DFT results

crystal  symmetry  system  theory  remark  result
monoclinic CaNb2F12  C2, #5  holes  r2SCAN + SOC  The holes are so heavy that they may hop rather than move in bands, which the calculation assumes  highest power factor over relaxation time (300 K) 3.7 ×10¹⁰ W/(m K² s); highest power factor over relaxation time (600 K) 4.0 ×10¹⁰ W/(m K² s); highest power factor over relaxation time (900 K) 4.2 ×10¹⁰ W/(m K² s)
trigonal SrNbVO6  P3, #143  electrons  r2SCAN + SOC  The electrons are so heavy that they may hop rather than move in bands, which the calculation assumes  highest power factor over relaxation time (300 K) 11 ×10¹⁰ W/(m K² s); highest power factor over relaxation time (600 K) 9.1 ×10¹⁰ W/(m K² s); highest power factor over relaxation time (900 K) 7.4 ×10¹⁰ W/(m K² s)
monoclinic AgSn2As3  Cc, #9  electrons  r2SCAN + SOC  The undoped crystal's own electrons and holes change the coefficient by 10 μV/K or more up to 10¹⁹ per cm³ at 300 K, up to 10²⁰ at 600 K and up to 10²⁰ at 900 K, and the second set's often at heavier doping and lower temperature too. Those values, of which some even have their sign reversed, hang on the overlap, and on giving electrons and holes the same relaxation time. r2SCAN can close a real gap. HSE06 gives these bands a gap of 0.04 eV  highest power factor over relaxation time (with a coefficient of at least 100 microvolt per K, 600 K) 25 ×10¹⁰ W/(m K² s); highest power factor over relaxation time (with a coefficient of at least 100 microvolt per K, 900 K) 48 ×10¹⁰ W/(m K² s)
tetragonal ordered CuIn0.5Al0.5Se2  I-4, #82  electrons  r2SCAN + SOC  The undoped crystal's own electrons and holes change the coefficient by 10 μV/K or more up to 10¹⁸ per cm³ at 900 K, and the second set's often at heavier doping and lower temperature too. Those values hang on the gap, and on giving electrons and holes the same relaxation time. r2SCAN usually makes a gap too narrow. HSE06 gives these bands a gap of 1.42 eV  highest power factor over relaxation time (with a coefficient of at least 100 microvolt per K, 900 K) 6.2 ×10¹⁰ W/(m K² s)
tetragonal ZnBeSi2N4  I-4, #82  holes  HSE06 + SOC  -  highest power factor over relaxation time (300 K) 27 ×10¹⁰ W/(m K² s); highest power factor over relaxation time (600 K) 61 ×10¹⁰ W/(m K² s); highest power factor over relaxation time (900 K) 76 ×10¹⁰ W/(m K² s)
monoclinic InGaTe3  Cc, #9  holes  HSE06 + SOC  -  highest power factor over relaxation time (300 K) 4.4 ×10¹⁰ W/(m K² s); highest power factor over relaxation time (600 K) 14 ×10¹⁰ W/(m K² s); highest power factor over relaxation time (900 K) 25 ×10¹⁰ W/(m K² s)
orthorhombic Tl2SnO3  Pnma, #62  holes  HSE06 + SOC  -  highest power factor over relaxation time (300 K) 17 ×10¹⁰ W/(m K² s); highest power factor over relaxation time (600 K) 26 ×10¹⁰ W/(m K² s); highest power factor over relaxation time (900 K) 32 ×10¹⁰ W/(m K² s)
monoclinic SmTiO3Cl  C2/m, #12  electrons  HSE06  The electrons are so heavy that they may hop rather than move in bands, which the calculation assumes  highest power factor over relaxation time (300 K) 8.0 ×10¹⁰ W/(m K² s); highest power factor over relaxation time (600 K) 13 ×10¹⁰ W/(m K² s); highest power factor over relaxation time (900 K) 16 ×10¹⁰ W/(m K² s)
monoclinic AuSiAs  C2, #5  holes  r2SCAN + SOC  The undoped crystal's own electrons and holes change the coefficient by 10 μV/K or more up to 10¹⁸ per cm³ at 600 K and up to 10¹⁹ at 900 K, and the second set's often at heavier doping and lower temperature too. Those values hang on the gap, and on giving electrons and holes the same relaxation time. r2SCAN usually makes a gap too narrow. HSE06 gives these bands a gap of 0.78 eV  highest power factor over relaxation time (300 K) 22 ×10¹⁰ W/(m K² s); highest power factor over relaxation time (600 K) 66 ×10¹⁰ W/(m K² s); highest power factor over relaxation time (900 K) 110 ×10¹⁰ W/(m K² s)
monoclinic ordered BeSiAs0.5P1.5  C2, #5  holes  r2SCAN + SOC  -  highest power factor over relaxation time (300 K) 15 ×10¹⁰ W/(m K² s); highest power factor over relaxation time (600 K) 46 ×10¹⁰ W/(m K² s); highest power factor over relaxation time (900 K) 83 ×10¹⁰ W/(m K² s)
orthorhombic BaZnCl4  Pbcn, #60  electrons  HSE06 + SOC  -  highest power factor over relaxation time (300 K) 5.0 ×10¹⁰ W/(m K² s); highest power factor over relaxation time (600 K) 10 ×10¹⁰ W/(m K² s); highest power factor over relaxation time (900 K) 15 ×10¹⁰ W/(m K² s)
YScO3  Ibca  electrons  HSE06 + SOC  -  highest power factor over relaxation time (300 K) 3.2 ×10¹⁰ W/(m K² s); highest power factor over relaxation time (600 K) 8.7 ×10¹⁰ W/(m K² s); highest power factor over relaxation time (900 K) 14 ×10¹⁰ W/(m K² s)
HgCd2Te3  Cmc21  holes  HSE06 + SOC  -  highest power factor over relaxation time (300 K) 4.6 ×10¹⁰ W/(m K² s); highest power factor over relaxation time (600 K) 13 ×10¹⁰ W/(m K² s); highest power factor over relaxation time (900 K) 24 ×10¹⁰ W/(m K² s)
tetragonal copper(I) tetrachloroaluminate  P-42c, #112  holes  HSE06 + SOC  The holes are so heavy that they may hop rather than move in bands, which the calculation assumes  highest power factor over relaxation time (300 K) 3.5 ×10¹⁰ W/(m K² s); highest power factor over relaxation time (600 K) 5.3 ×10¹⁰ W/(m K² s); highest power factor over relaxation time (900 K) 5.4 ×10¹⁰ W/(m K² s)
monoclinic Mg2HgSe3  Cc, #9  holes  r2SCAN + SOC  -  highest power factor over relaxation time (300 K) 10 ×10¹⁰ W/(m K² s); highest power factor over relaxation time (600 K) 24 ×10¹⁰ W/(m K² s); highest power factor over relaxation time (900 K) 34 ×10¹⁰ W/(m K² s)
Ga2TeSe2  I41md  holes  HSE06 + SOC  -  highest power factor over relaxation time (300 K) 4.6 ×10¹⁰ W/(m K² s); highest power factor over relaxation time (600 K) 12 ×10¹⁰ W/(m K² s); highest power factor over relaxation time (900 K) 18 ×10¹⁰ W/(m K² s)